Calculated properties

Crystal, Space group, Method, Elastic constant C13 [GPa], Elastic constant C33 [GPa], Elastic constant C44 [GPa], Poisson's ratio (Hill average), Vickers hardness (empirical estimate) [GPa], Longitudinal speed of sound in a polycrystal [km/s]
rhombohedral Al5PAs4, "R3m, #160", DFT (PBE), 34.62, 140.8, 36.41, 0.254, 6.219, 6.094